Co2NiZnN [P4/mmm, tetragonal] by r2SCAN-L => net spin moment 0.52 μB per atom
Ba2RuZnO6 [Fm-3m], +2% uniaxial strain along [111], other dimensions held by HSE (remark: not the ground state) => net spin moment 0.20 μB per atom
NbVCN [P-6m2, hexagonal] by r2SCAN+SOC => net spin moment 0.19 μB per atom
Fe2CoPtNi2 [P4mm, tetragonal] by r2SCAN+rVV10 => net spin moment 1.58 μB per atom
Ti3Pd2Zn [P4mm, tetragonal] by HSE => net spin moment 0.24 μB per atom
Y2RuFeZn [Imm2, orthorhombic] by TM => net spin moment 0.39 μB per atom
tulameenite (FePt2Cu) by r2SCAN+rVV10 => net spin moment 0.95 μB per atom
XA-type Mn2FeAl, on the lattice of Mn2FeGa by HSE12 => net spin moment 2.87 μB per atom
La2Co3AgSi4 [C222, orthorhombic] by mBEEF => net spin moment 0.32 μB per atom
TiCoAl2 [P4/mmm, tetragonal] by WC => net spin moment 0.09 μB per atom
Cs2NiF5 [P4/mmm] by r2SCAN+rVV10 => net spin moment 0.00 μB per atom
Cu2Sb-type MnAlGe [P4/nmm, tetragonal], -1% uniaxial strain along [001] by r2SCAN+rVV10 => net spin moment 0.78 μB per atom; vs experimental value: unstrained MnAlGe (Cu2Sb type, P4/nmm): saturation moment per atom = 0.567 μB (spontaneous moment)
TiNiAs [P63/mmc, hexagonal], on the lattice of HfNiAs by GGA-PBEsol => net spin moment 0.00 μB per atom
EuLaPd2Sb2 [P-3m1, trigonal] by LDA => net spin moment 1.11 μB per atom
YbNi4Au [F-43m] by BEEF-vdW (remark: 4f moments left out) => net spin moment 0.24 μB per atom
MnPd5 [P-62m, hexagonal], +2.25% shear strain between [1-100] and [11-20] by HSE (remark: not the ground state) => net spin moment 0.99 μB per atom